Calculated properties

At the r2SCAN+rVV10 level, the ligand transfer F* + AlCl(CH3)2 → Cl* + AlF(CH3)2, which hands Cl to a top Zr atom (originally bonded to 5 F and 3 O; already with 2 Cl in place of as many F) on fluorinated m-ZrO2(-111), F areal density 18.0 × 10¹⁴ cm⁻² (cell area 1.33 nm²) (remark: the ligand ends on another atom; the starting surface has a lower form; the surface is metastable, as it has a lower form) shows a Cl-Zr separation in the product between the intended bonding partners of 4.33 Å.
At the HSE06 (relaxed in HSE06) level, oxygen interstitial (O_i) in amorphous Ga-Zn oxide with Ga:Zn = 1:2 (where the defect of charge 0 is a peroxide species, first O coordinated to Ga at 1.86 Å and Zn at 2.09 Å, second to Zn at 1.91 and 2.12 Å) (remark: a learned potential made the glass; not checked against measurements, and a related check on crystals missed; the RPA puts such levels lower in energy; one site in one model) shows a charge-state transition level (0/2−) under the CBM of 1.39 eV.
According to r2SCAN-D4//ωB97X-D3(BJ), the gas-phase ion-pair formation e⁻ + BBr3(NHMe2) → BBr3⁻ + HNMe2⁺ + e⁻ (remark: not checked against measurements) has a thermochemical threshold at 0 K of 8.28 eV.
According to r2SCAN ΔSCF, the Y_{Al}-Mg_{Al} associate in w-AlN (charge -1, atom: N with 2 Al at 1.81 Å, 1 Mg at 2.03 Å and 1 Y at 2.12 Å, 2.0 Å from the defect) (remark: such values missed their lab check) has a N 1s core-electron binding energy shift (ΔCEBE) relative to the pristine lattice of -1.68 eV, an initial-state component of the nitrogen 1s XPS chemical shift, referenced to the defect-free host of -1.50 eV and a screening contribution to the N 1s binding-energy shift with respect to the pristine crystal of -0.18 eV.
According to r2SCAN on HSE06 geometries, the C_{N}-C_{B} associate in h-BN (space group P63/mmc, hexagonal) (at the measured lattice, charge +1, spin 1/2, about C2v symmetry, nucleus: B with 3 N at 1.43 to 1.48 Å, 3.78 Å from the atom with the most spin, mean of 2 alike) (remark: in a test radical the isotropic part was over 25% off the all-electron value) has an isotropic hyperfine parameter a for ¹¹B of -4.32 MHz and a ¹¹B anisotropic hyperfine constant b (A∥ = a + 2b) of 0.56 MHz.
According to B3LYP-D4/C-PCM, the intermediate in the aqueous cleavage of the Si-C bond of Si(OSiH3)2(OH)-CH3 (a cluster model of a low-k organosilicate) by OH⁻ with N(CH3)4⁺ (3 further explicit waters, etchant at 1 mol/L, its parts already together, associative path; at this point: adduct) has a r(Si–C_leaving) of 1.878 Å.
At the r2SCAN-D4/SMD//B3LYP-D4 level, aqueous In-P scission with OH⁻ as the etching species (In(OH)2(H2O)-PH2 cluster for InP) (6 additional explicit water molecules, 1 M etchant, hydrolysis) (remark: this method missed its lab check; includes the metal's uptake of water; the metal may hold too few waters) shows a relative Gibbs energy of the pre-reactive complex (25 °C, separated reactants as zero) of -52.5 kJ mol⁻¹, a free energy of TS1 with respect to the isolated reactants, In-P rupture, 25 °C of 45.2 kJ mol⁻¹, a Gibbs energy of the intermediate with respect to the separated reactants at 25 °C, broken-bond species with no new non-water group on the metal of 30.8 kJ mol⁻¹, a free energy of the hydrogen-transfer transition state TS2 with respect to the isolated reactants at 25 °C of 26.2 kJ mol⁻¹ and a Gibbs free energy change from the separated reactants to the product complex at 25 °C of -14.4 kJ mol⁻¹.
According to r2SCAN with a full core hole, an O atom (neighbours In at 2.08 Å (which has 5 O), In at 2.18 Å (6 O), In at 2.18 Å (6 O), In at 2.25 Å (6 O)) in amorphous In-Ga oxide (In:Ga = 2:1) (defect-free, quenched sample 4, 1 eV broadening, energy scale calibrated to ZnO's measured peak) (remark: not checked against measurements; a learned potential made the glass) has an O K-edge XAS peak cross-section (1st of 2 peaks) of 1.14 Mb and an O K-edge XAS intensity at the top of peak 2 of 2 (as a cross section) of 0.99 Mb.